ordered AlP$_{0.5}$As$_{0.5}$(11$\bar{2}$0) in R3m, 7.9 Å thick film | HSEsol | E$_{vac}$ − E$_{VBM}$ 6.05 eV
SnPb$_3$(0001) in P6$_3$/mmc, 8.5 Å thick film | DFT-PBE | DOS near E$_F$ (about ±0.2 eV) 0.909 states/eV per atom
In5GaSb5As in Cm | DFT (r2SCAN) | atomic volume 33.0 Å³/atom
MoWNbSi$_6$ in Fmm2, B$_{\mathrm{i}}^{×}$ defect, simulation box of 27 atoms | DFT (r2SCAN) | DOS near E$_F$ (about ±0.4 eV) 0.142 states/eV per atom
ordered Cd$_{0.75}$Zn$_{0.25}$Se(11$\bar{2}$0) in P3m1, 4.2 Å thick film | HSE06@PBE | calculated direct gap E$_g$,dir 3.117 eV
AgMoRb$_2$Cl$_6$ in Fm$\bar{3}$m | DFT-PBE | maximum local spin moment 2.864 μB
Al3PAsSb in P3m1 | MACE-MPA-0 (machine-learned potential) | compression modulus 72 GPa
ordered Ge$_{0.75}$Si$_{0.25}$O$_2$ in C2, In$_{\mathrm{Ge}}$ defect (site 2 of 2), site fraction 1/6 | DFT-PBEsol | substitution energy E$_{sub}$ 3.51 eV
hcp palladium(10$\bar{1}$0) in P6$_3$/mmc, 9.4 Å thick film | DFT-PBEsol (remark: doubtful: the cells may differ in a second way, such as a distortion that only some of them made, so their differences needn't come from the stated change) | work function 5.28 eV; vs measured: Pd (Fm-3m): work function = 5.12 eV (given as chemical potential of solid metal)
HgSbAsO$_6$ in P312 | hybrid DFT (HSE06) | calculated band gap 1.89 eV
InPdZr$_2$Zn in Cmmm | DFT-PBE | formation energy -0.46 eV/atom
NiPtGe$_2$(010) in P2$_1$/m, 3.6 Å thick film | DFT-PBE | work function 4.88 eV
TaNbCN in R-3m, (11-20) surface, 7.8 Å film | DFT (r2SCAN) | DOS near E$_F$ (about ±0.2 eV) 0.392 states/eV per atom
CdHg2S3 in Cmc21 | Stillinger-Weber (force field) | compression modulus 66 GPa
CuAgCl$_2$(11$\bar{2}$0) in P3m1, 3.9 Å thick film | PET-MAD-S 1.6 (machine-learned potential) | E$_{surf}$ 0.12 J m⁻²
ordered MoSe$_{0.75}$Te$_{1.25}$ in Pm, P$_{\mathrm{Te}}$ defect (site 2 of 5), x_P = 20% | rev-vdW-DF2 | DOS near E$_F$ (about ±0.4 eV) 0.370 states/eV per atom
InYSc$_2$O$_6$ in R3 | DFT (LDA) | calculated band gap 3.72 eV
Sn2Si3 in R3m, neutral Si vacancy (site 2 of 6), 30-atom cell | DFT-PBEsol | DOS near E$_F$ (about ±0.4 eV) 0.212 states/eV per atom
half-Heusler FeTaSb(110) in F$\bar{4}$3m, 10.5 Å thick film | DFT-PBE (remark: doubtful) | work function 4.16 eV
lautite (CuAsS) in Pnma, neutral Cu interstitial, 24-atom cell, from the pure elements | DFT-PBE | formation energy 1.62 eV
TiNbSi4 in F222, (110) surface, 8.3 Å film | DFT (r2SCAN) | E$_{surf}$ 2.49 J m⁻²
Al$_4$TaTi(100) in P2/m, 6.0 Å thick film | PET-OMat-S (machine-learned potential) | E$_{surf}$ 1.68 J m⁻²
AlInMgO$_4$ in R3m | SevenNet-l3i5 (machine-learned potential) (remark: without LO-TO splitting) | top zone-centre optical mode 670 cm^-1
Ir$_3$RhO$_8$ in Cmmm, Rh$_{\mathrm{Ir}}^{×}$ defect (site 2 of 2), 24-atom supercell, referenced to the pure elements | RPBE (remark: doubtful: it includes the strain energy of another functional's geometry) | formation energy -0.23 eV